Simulation summary

formula	space group	case	theory	remark	calculated band gap E$_g$ [eV]
Fr2ThI6	P-3m1	(10-10) surface, 21.8 Å film	DFT-HSE06	-	4.1
rhombohedral Pt$_3$B$_2$(10$\bar{1}$0) surface	R$\bar{3}$c	5.1 Å film	DFT-HSE06	-	0.0
Mg5ZrTa3	Imm2	-	r2SCAN+rVV10	-	0.0
rhombohedral Cd$_4$HgSe$_2$Te$_3$(010) surface	R3m	9.0 Å film	DFT-PBEsol	-	1.2
orthorhombic Ag$_2$ZnZrSe$_4$	Fmm2	-	DFT-PBEsol	-	0.9
orthorhombic Ca$_2$Ni$_6$Cu$_3$Ag	Imm2	-	DFT-r2SCAN	-	0.0
ScAsS	P4/nmm	(100) surface, 5.5 Å film	DFT (LDA)	-	0.0
tetragonal Mo$_2$RuCu(110) surface	P4mm	9.0 Å film	DFT-HSE06	-	0.0
orthorhombic W$_3$Mo$_2$	Fmmm	-	r2SCAN+rVV10	-	0.0
rhombohedral lithium antimonate	R$\bar{3}$c	-	HISS	-	4.9
orthorhombic AgSbS(100) surface	Pnma	18.5 Å film	DFT-HSE06	-	0.9
trigonal SrIrGaO$_6$(11$\bar{2}$0) surface	P312	7.7 Å film	DFT (LDA)	-	0.0
tetragonal Sc$_2$Au$_3$Ag(110) surface	P4mm	7.4 Å film	DFT-r2SCAN	-	0.0
tetragonal Cs$_4$RuO$_4$(100) surface	I4/m	17.0 Å film	DFT-HSE06	not the ground state	1.4
rhombohedral Co$_4$Pd	R$\bar{3}$m	-	DFT-PBEsol	-	0.0
triclinic AgCu$_3$In(001) surface	P$\bar{1}$	12.1 Å film	DFT-PBEsol	-	0.0